Ba5Bi2OS (space group P4/mmm); HSE06; average volume per atom 37.3 Å³ per atom
monoclinic Mn2Pt3Fe2 (space group No. 12); PBEsol (remark: not the ground state); average volume per atom 13.6 Å³ per atom
trigonal Ga2AlIn3P3Sb3 (space group No. 159); PET-MAD-S 1.6 (machine-learned potential); average volume per atom 27.3 Å³ per atom
Zr3S3Se2Te (space group P3m1), -1.6% biaxial strain in the (0001) plane; r2SCAN+D3(BJ); average volume per atom 24.3 Å³ per atom
tetragonal Ga6PtCa (space group No. 123); PBEsol; average volume per atom 18.9 Å³ per atom
Y2TaNbSn2 (space group P-4m2); PET-MAD-S 1.6 (machine-learned potential); average volume per atom 24.0 Å³ per atom
hexagonal Ni2MgTe3 (space group No. 182), under biaxial strain of -0.8% in the (0001) plane; r2SCAN; average volume per atom 20.8 Å³ per atom
monoclinic Al3Ga5N5As3 (space group No. 6); r2SCAN; average volume per atom 15.4 Å³ per atom